First-principles data

Q: What does DFT-PBEsol give for ZrWN (Imma)?
A: The longitudinal speed of sound in a polycrystal is 5.833 km/s, the transverse speed of sound in a polycrystal is 3.116 km/s and the elastic Debye temperature is 437.6 K.

Task: estimate the SevenNet-l3i5 (machine-learned potential) result for L12 Ni₃V.
Answer: longitudinal speed of sound in a polycrystal 5.993 km/s, transverse speed of sound in a polycrystal 2.727 km/s and elastic Debye temperature 409.1 K

Q: What does DFT-PBEsol give for LuLa₃S₄F₄ (#44)?
A: The longitudinal speed of sound in a polycrystal is 5.045 km/s, the transverse speed of sound in a polycrystal is 2.663 km/s and the elastic Debye temperature is 337.5 K.

Task: estimate the DFT-HSE06 result for RhV (#221) (remark: doubtful: the cell is unstable against strain in DFT).
Answer: longitudinal speed of sound in a polycrystal 5.753 km/s, transverse speed of sound in a polycrystal 3.062 km/s and elastic Debye temperature 421.6 K

Q: What does DFT-PBEsol give for ZrBa₆Se₆S₂ (#139)?
A: The longitudinal speed of sound in a polycrystal is 3.855 km/s, the transverse speed of sound in a polycrystal is 2.188 km/s and the elastic Debye temperature is 222.3 K.

Task: estimate the DFT-PBEsol result for Al₄NbTi₃ (#6).
Answer: longitudinal speed of sound in a polycrystal 7.109 km/s, transverse speed of sound in a polycrystal 4.030 km/s and elastic Debye temperature 529.8 K

Q: What does DFT-HSE06 give for Rh₄Mg₃CaN₄ (#139)?
A: The longitudinal speed of sound in a polycrystal is 6.069 km/s, the transverse speed of sound in a polycrystal is 3.272 km/s and the elastic Debye temperature is 459.8 K.

Q: What does MACE-MPA-0 (machine-learned potential) give for AgPdYCa (#216)?
A: The longitudinal speed of sound in a polycrystal is 3.760 km/s, the transverse speed of sound in a polycrystal is 1.936 km/s and the elastic Debye temperature is 226.5 K.

Task: estimate the DFT-PBEsol result for Zn₃BeS₄ (#215).
Answer: longitudinal speed of sound in a polycrystal 5.952 km/s, transverse speed of sound in a polycrystal 3.233 km/s and elastic Debye temperature 410.7 K

Q: What does DFT-r2SCAN give for Ru4Ni2AlGa5 (I4mm)?
A: The longitudinal speed of sound in a polycrystal is 5.916 km/s, the transverse speed of sound in a polycrystal is 3.199 km/s and the elastic Debye temperature is 452.2 K.

Q: What does PET-OMat-S (machine-learned potential) give for Al₂Mg₆N (#225)?
A: The longitudinal speed of sound in a polycrystal is 6.799 km/s, the transverse speed of sound in a polycrystal is 3.958 km/s and the elastic Debye temperature is 496.1 K.

Task: estimate the DFT-r2SCAN result for Ba2Y2Ag2S2Te3Se (Cm).
Answer: longitudinal speed of sound in a polycrystal 3.763 km/s, transverse speed of sound in a polycrystal 2.159 km/s and elastic Debye temperature 233.1 K